DFT results

Crystal, Space group, Case, Theory, Theoretical band gap [eV]
rhombohedral IrCu5, No. 166, -, DFT-PBEsol, 0.0
orthorhombic ordered Mg0.75Zn0.25O, No. 65, uniaxially strained by -1.6% along [010], GW (G₀W₀@PBE), 5.3
monoclinic YGaAl4N6, No. 8, -, rev-vdW-DF2, 2.8
tetragonal ordered CaZr0.5Ti0.5O3, No. 123, -, PBEsol+U, 2.2